Calculated properties

Calculations on Fd-3m PrMg2(110) on P21/c As2Se3(010) with r²SCAN+rVV10 with HSE06 band edges (remark: this method failed a lab check: a barrier's change between two metals on one substrate; 4f levels left out) yield an electron barrier of 1.30 eV and a hole barrier of 0.66 eV.
With r²SCAN, we obtain for amorphous Ba0.6Ta0.4O1.6 on monolayer MoSe2 (remark: a learned potential made the glass; this method failed its lab check) an insulator density of 5.960 g/cm³ and an insulator's optical permittivity of 3.233.
Calculations on I4/mcm Nb5Si3(101) on R-3 ZnPtF6(01-12) with r²SCAN+rVV10 (remark: this method failed a lab check: work of separation) yield a work of separation of 3.39 J/m².
With r²SCAN+rVV10, we obtain for an orthorhombic lanthanum scandate (100)/orthorhombic perovskite SRO(100) stack (remark: an idealized interface; this method failed its lab check) an inverse interface capacitance with relaxed ions of 0.8 m²/F and an added equivalent oxide thickness with relaxed ions of 0.3 Å.
Calculations on lanthanum monosilicide/InAlP2(110) with r²SCAN yield an interface energy of -0.67 J/m².
With a dielectric-dependent hybrid + spin-orbit coupling, we obtain for the YAl0.25In0.75O3/lead titanate interface, (001) orientation, at the in-plane lattice constant of PbTiO3 a hole barrier from the first layer into the second of -0.858 eV, a computed first layer's gap of 5.323 eV and a computed second layer's gap of 2.467 eV.
Calculations on cobalt aluminide (110)/sodium fluoride (001) with r²SCAN+rVV10 with HSE06 band edges yield an electron barrier of 3.75 eV.
With r²SCAN+rVV10, we obtain for a B27-TiB(001)/cubic cobalt chromite (100) stack (remark: this method failed a lab check: work of separation) a work of separation of 5.42 J/m².
With r²SCAN, we obtain for ZrPt3/InAlP2(001) an interface energy of 0.80 J/m².
Calculations on amorphous Si0.6Ta0.4O1.89N0.21 on 4H-SiC with r²SCAN with hybrid band edges (remark: a learned potential made the glass) yield a hole barrier of 2.111 eV.
Calculations on the InGaP (In content 68.75%)/InGaAs (In content 75%) interface, (001) orientation, at the in-plane lattice constant of InP with HSE06 + spin-orbit coupling yield an electron barrier from the first layer into the second of -0.505 eV, a hole barrier from the first layer into the second of -0.376 eV, a computed first layer's gap of 1.329 eV and a computed second layer's gap of 0.448 eV.
Calculations on an orthorhombic lanthanum yttrium oxide (001)/bcc molybdenum(110) stack with r²SCAN+rVV10 (remark: it rests on a soft mode; an idealized interface; this method failed its lab check) yield an inverse interface capacitance with relaxed ions of 0.4 m²/F and an added equivalent oxide thickness with relaxed ions of 0.1 Å.